{"compound": "amorphous InGaZnO4", "system": "O atom (bonded to 1 Ga and 2 Zn; 1.70 Å from the defect) at interstitial H (charge +1; as a hydroxyl; nearest metals Ga at 2.4 Å, Zn at 2.6 Å, Ga at 2.6 Å, Ga at 3.1 Å and Zn at 3.1 Å)", "method": "HSE06 on r²SCAN geometries", "remark": "such values missed their lab check; a learned potential made the glass; the sign means little, as η is near 1", "¹⁷O quadrupolar coupling constant C_Q [MHz]": 3.44}